First-principles data

Formula, Functional, Remark, Result
ligand-exchange pathway from HfCl4 + Al(CH3)3 to Hf(CH3)Cl3 + Al(CH3)2Cl in the gas phase, PW6B95-D3(BJ)//ωB97X-D3(BJ), not checked against measurements, enthalpy of reaction at 298 K 13.0 kJ/mol
addition reaction MoO2I2 + SiH4 → MoH(O)(SiH3O)I2 in the gas phase, ωB97M-V//ωB97X-D3(BJ), not checked against measurements, "enthalpy of reaction at 298 K -68.6 kJ/mol; ΔrG(100 °C, 1 bar) -19.1 kJ/mol; ΔrG(200 °C, 1 bar) -5.1 kJ/mol; ΔrG(300 °C, 1 bar) 8.8 kJ/mol; ΔrG(400 °C, 1 bar) 22.6 kJ/mol"
gas-phase reaction Al(EtCp)(CH3)2 → Al(EtCp)(CH3) + CH3, r2SCAN+rVV10//PBE0-D3(BJ), not checked against measurements, reaction enthalpy at 298 K 296.4 kJ/mol
gas-phase reaction AlH3 + H2O → AlH2(OH) + H2, ωB97M-V//PBE0-D3(BJ), not checked against measurements, reaction enthalpy at 298 K -128.1 kJ/mol; ΔG_rxn at 298 K and 1 bar -124 kJ/mol; ΔG_rxn at 500 K and 1 bar -122 kJ/mol; ΔG_rxn at 700 K and 1 bar -122 kJ/mol